Crystal; Space group; Functional; Mean Al–neighbor distance (4 nearest neighbors) [Å]
Al3Ga3As2Sb4; C222; DFT-LDA; 2.573